First-principles data

Compound & Case & Theory & Strain normal to the (0001) plane [%] \\
\hline
MAX-phase Zr$_2$InN & (0001)-plane biaxial strain: -0.8% & DFT-r2SCAN & 0.669 \\